Sr<sub>2</sub>Au<sub>2</sub>SbAs (space group P-6m2) by r²SCAN+rVV10 → interband imaginary permittivity ε″ at 3 eV 12, interband imaginary permittivity ε″ at 5 eV 6.0
La<sub>9</sub>Ru<sub>4</sub>In<sub>5</sub> (space group I4/mmm) by r²SCAN → density of electronic states at ε<sub>F</sub> 0.69 per eV per atom